Computed values

| compound | space group | system | method | remark | result |
|---|---|---|---|---|---|
| B2 RhMg | - | DFT-r2SCAN optimised crystal structure | DFT-PBEsol | - | average Fermi velocity 7.56 ×10⁵ m/s |
| unsupported 8-cation-layer (001) slab cleaved from ferroelectric o-HfO2 (Pca21) | - | polar axis [001], clean surfaces, cell relaxed in plane, unrelaxed areas, surfaces named by the polarization before relaxation | r²SCAN+rVV10 | not checked against measurements; the film left that phase as it relaxed, and what it became depends on the search | lower principal in-plane strain from the bulk's lattice (positive if tensile) -3.28 %; higher principal in-plane strain from the bulk's lattice (positive if tensile) 2.19 %; energy gained by relaxing the in-plane lattice 33.4 meV per cation |
| Hf0.5Zr0.5O2 (polar orthorhombic, No. 29) doped with La and Ta on 6.25% and 6.25% of the cation sites respectively | - | (001) film, equibiaxial strain 0%, one SQS realization, cell contents Hf14Zr14La2Ta2O64 | r²SCAN+rVV10 | - | cell volume per cation 34.13 Å3; average polar anion displacement relative to the fluorite structure 0.278 Å; σ_∥ (mean in-plane stress, tensile positive) 0.1 GPa |
| amorphous InGaZnO4 with a low mass density of 4.75 g cm⁻³ | - | O atom (bonded to 2 In and 1 Ga; 2.79 Å from the defect) at an O vacancy (charge +2; the missing O was bonded to 1 In, 1 Ga and 1 Zn; nearest metals Ga at 2.1 Å, In at 2.5 Å, Zn at 2.5 Å, In at 3.3 Å and Ga at 3.4 Å) | DFT-r2SCAN | such values missed their lab check; a learned potential made the glass | ¹⁷O quadrupole coupling constant (C_Q) 5.40 MHz; quadrupolar asymmetry 0.36 |
| AlH2Cl adsorbed on the Al-terminated (110) surface of γ-TiAl | - | - | RPBE//rev-vdW-DF2 | the same calculation in rev-vdW-DF2 missed its lab check on binding energies; a bond is so stretched that an adsorbate may be little more than its pieces | adsorption free energy in the harmonic approximation at 200 °C and 10 Pa -0.28 eV; adsorption free energy in the harmonic approximation at 300 °C and 10 Pa -0.02 eV; adsorption free energy in the harmonic approximation at 400 °C and 10 Pa 0.23 eV |
| molybdenum monophosphide | #187 | free-standing (10-10) nanofilm (thickness 0.84 nm), 6 atomic planes, different top and bottom terminations (top: P), ordered array of 9.7 H adatoms per nm² on the upper surface | PBEsol + non-self-consistent spin-orbit coupling on rescaled r²SCAN geometries | - | Fermi-level DOS normalized per conductor atom 0.710 states/(eV atom) |
| vacancy on an O site in a stack of amorphous Ta2O5 with TiN(001) electrodes on both sides | - | distance to the outermost electrode plane 9.0 Å, interface 1, in am-Ta2O5, coordination 3 Ta, sheet density 8.6×10¹³ cm⁻² | LAK | one site in one model; only metastable here; the oxide holds a little charge at the Fermi level | defect charge state q at the Fermi level of the electrode 0.00 e |
| reaction FeBr(CO)3(g) + e⁻ → FeBr(CO)2⁺(g) + CO(g) + 2e⁻ | - | - | B2GP-PLYP-D3(BJ)//ωB97X-D3(BJ) | not checked against measurements; a ground state's spin is unsure | 0 K thermochemical limit for the reaction 9.23 eV |
| third transition state in the aqueous cleavage of the Ge-Ge bond of GeH(OH)2-GeH3 (a cluster model of germanium) by HF | - | 3 further explicit waters, etchant at 1 mol/L, associative path; at this point: H transfer | B3LYP-D4/C-PCM | - | r(Ge–Ge_leaving) 4.235 Å; unsigned wavenumber of the imaginary mode 905 cm⁻¹ |
| gas-phase ligand exchange Cu(P(CH3)3)(acac) + AlH3 → CuH(P(CH3)3) + AlH2(acac) | - | acac: acetylacetonate | PW6B95-D3(BJ)//ωB97X-D3(BJ) | not checked against measurements | ΔH_rxn at 298 K -140.0 kJ/mol |
| clean α-Al2O3(0001) surface | - | ordered monolayer of the phosphonic acid C12H11O3P (R-PO(OH)2 → RPO3H* + H*, R = biphenyl-4-yl, H* on a surface anion), packing density 2.56 molecules/nm², 1 per supercell | rev-vdW-DF2 | this kind of calculation missed its lab check; protons moved, so the layer isn't quite the equation's product; includes a rearrangement of the surface | z_max(molecules) − z_max(uncoated surface), excluding H atoms 11.4 Å |
| F + Hg system (two neutral atoms in free space) | - | lowest-energy state found, zero impact parameter, as a function of c.m. collision energy | scalar-relativistic CCSD(T) | not checked against measurements | distance of closest approach at 1000 eV 0.516 Å; distance of closest approach at 3000 eV 0.3503 Å |
| β-Si3N4(0001) with 6.0 NH2 and 6.0 NH per nm² | - | band of the antisymmetric N-H stretch of weakly hydrogen-bonded NH2 bonded to Si (2 modes per cell) at the reacting site after the step N-H* + Si(nPr)Cl3 → N-Si(nPr)Cl2* + HCl, 1.5 nm² cell | r²SCAN+rVV10 | such values missed their lab check in r2SCAN+rVV10; the product may have lower forms | harmonic wave number of the lowest-energy mode in the band 3601 cm⁻¹; highest harmonic frequency in the band 3606 cm⁻¹ |
| gas-phase dissociative electron attachment e⁻ + AuMe(CNMe) → AuMe + CNMe⁻ (as loosely held pieces) | - | CNMe: methyl isocyanide | r²SCAN-D4//ωB97X-D3(BJ) | not checked against measurements | 0 K thermochemical limit for the reaction 2.08 eV |
| Si(100)-(2×1), with one NH2 and one H on each dimer, and every NH2 on the same side of the row | - | etch step (*Si)2(*SiH)Si(NH2) + HCl(g) → (*Si)2SiCl(NH2) + *SiH2 (HCl breaking the Si-Si dimer bond), 1.18 nm² cell | r²SCAN+rVV10 | - | r(Si–Cl) (newly formed bond, product) 2.11 Å; r(Si–H) (newly formed bond, product) 1.48 Å |
| ruthenium monosilicide | #221 | free-standing (100) nanofilm (thickness 1.9 nm), 13-atomic-layer slab, Si termination on both surfaces, 300 K, current ∥ [011] | RPBE on rescaled r²SCAN geometries | not checked against measurements | ballistic Landauer conductance per width 15.5 G₀/nm; ballistic conductance per unit area 0.626 ×10¹⁵ S/m²; ratio of ballistic conductance per cross-sectional area to that of the bulk 1.42; conductivity relative to bulk at the same constant relaxation time 0.802 |